Computed values

formula, system, functional, remark, total spin magnetization in charge state +1 [Bohr magnetons], "shortest bond distance from the P atom, to a neighbouring C, charge state +1 [Å]", "partial charge of the phosphorus atom from intrinsic atomic orbitals, charge state +1 [e]", "maximum on-site spin moment from Hirshfeld partitioning, on P, charge state +1 [Bohr magnetons]"
Si dangling bond (backed by three C) with P in place of the Si near the interface of nitrided SiO2 on the polar faces of 4H-SiC, "0.7 Å into the 4H-SiC from interface 1, the Si face, (0001), of 4H-SiC against nitrided SiO2", hybrid DFT (HSE06), one site in one model, 1, 1.807, 0.97, 0.52